Simulation summary

monoclinic ZnSiO3 (100) on orthorhombic Ge2ON2 (010); r²SCAN+rVV10; work of separation W_sep: 2.04 J/m²; shortest interatomic distance across the interface: 1.76 Å; interfacial dipole shift: -0.691 eV
Al2Tl2Y5 (#64); r2SCAN; density ρ: 6.06 g/cm3; ΔE vs. competing phases: 55 meV/atom; cohesive energy E_c: 3.99 eV per atom; N(E_F): 0.76 per eV per atom